DFT results

compound & symmetry & functional & result \\
\hline
Mn3(SeO3)4 & P-1 & r2SCAN+U+rVV10 & atomic volume 13.9 Å3/atom \\
B1 MgSe & - & the RPA on two polymorphs (on r2SCAN's orbitals) & ΔE$_{RPA}$ (this structure minus the other) -7 meV atom⁻¹ \\
Nd$_{5}$Na$_{3}$Se$_{8}$ & R$\bar{3}$m & r2SCAN meta-GGA & E$_{f}$ -2.00 eV per atom \\
chalcopyrite AlAgSe$_{2}$ & I$\bar{4}$2d & r2SCAN meta-GGA & compression modulus 59 GPa \\
NbCs$_{3}$Cl$_{8}$(11$\bar{2}$0) surface & P6$_{3}$mc & r2SCAN+rVV10 & surface energy γ 0.24 J/m2 \\
MnMoAs$_{2}$ & P2$_{1}$/m & r2SCAN meta-GGA & atomic volume 16.6 Å3/atom \\
Li$_{2}$B$_{2}$Se$_{5}$ & C2/c & G₀W₀@HSE06 & lowest direct QP gap from one-shot GW starting from HSE06 3.34 eV; difference between the lowest direct and fundamental band gaps (E$_{dir}$ − E$_{g}$) from G₀W₀ on top of HSE06 0.22 eV \\
AlFe$_{2}$Y(01$\bar{1}$2) surface & R$\bar{3}$m & r2SCAN meta-GGA & vacuum work function 3.47 eV \\